Cl-capped silicon (100)-(2×1) surface, one Cl on each atom of the dimers, reaction Cl* + SiH4 → H* + SiH3Cl, 1.18 nm² cell | rev-vdW-DF2//r2SCAN+rVV10 (remark: r2SCAN+rVV10 missed its lab check on barriers) | E_TS − E_IS, with the adsorbed state as initial state (IS) 1.50 eV | apparent activation energy relative to the separated reactants 1.37 eV
α-cristobalite SiO2(101) with 4.9 single silanols per nm², reaction O-SiH2(NEt2)* + NH2 → O-SiH(NEt2)* + NH3 (hydrogen abstraction by a radical; following O-H* + SiH2(NEt2)2 → O-SiH2(NEt2)* + HNEt2; the grafted Si is bonded to one O of the surface), 1.63 nm² cell | r2SCAN+rVV10 (remark: not checked against measurements; depends by tenths of an eV on whether the radical is hydrogen-bonded; depends on whether the radical takes a hydrogen bond) | E(TS) − E(adsorbed reactants) 0.08 eV | energy of the transition state with respect to the infinitely separated reactants -0.31 eV | reverse activation energy relative to the adsorbed products 0.99 eV | overall ΔE‡ including the desorption step (greatest rise from any state to any that follows it) 0.56 eV